DFT results

Formula, Symmetry, Case, Functional, Result
TaNb3W3Mo, "R3m, rhombohedral", "vanadium atom occupying a Ta lattice site, 1 in every 4 substituted", r2SCAN, lattice parameter a 4.542 Å; length of lattice vector c 22.34 Å; avg. dopant–NN distance (14 neighbors) 2.955 Å; relative change in volume per atom -0.790 %
Sn2GeTe4, P-1, "neutral Kr interstitial, 35-atom cell", r2SCAN+rVV10+SOC, electronic DOS in a window of about ±0.4 eV centered on the Fermi energy 0.402 states/eV per atom